Computed values

According to r²SCAN+U, CoF3 [P3121] has a net magnetization of 0.0 μB/atom. According to r²SCAN, ZnBa [Cmcm, No. 63] has a net magnetization of 0.0 μB/atom. According to r²SCAN+U, Fe3As2O16 [P-1, No. 2] has a net magnetization of 0.0 μB/atom. At the r²SCAN level, Ni6Ca3Si2 [Im-3m, No. 229] shows a net magnetization of 0.0 μB/atom. At the r²SCAN level, PaCdNa2S4 [P2/m, No. 10] shows a net magnetization of 0.0 μB/atom. According to r²SCAN, KO8 [P1, No. 1] has a net magnetization of 0.3 μB/atom. At the r²SCAN+rVV10 level, C12H16N4Na [C2/c, No. 15] shows a net magnetization of 0.0 μB/atom. According to r²SCAN, LaYCo [Immm] has a net magnetization of 0.0 μB/atom. According to r²SCAN+rVV10, La6RhBr10 [P-1] has a net magnetization of 0.0 μB/atom. At the r²SCAN+rVV10 level, Ba3O2Cl [C2/m, No. 12] shows a net magnetization of 0.0 μB/atom. According to r²SCAN, Hg3LiRb2F12 [R-3, No. 148] has a net magnetization of 0.2 μB/atom. According to r²SCAN+rVV10, Ba2S [P4/nmm, No. 129] has a net magnetization of 0.0 μB/atom.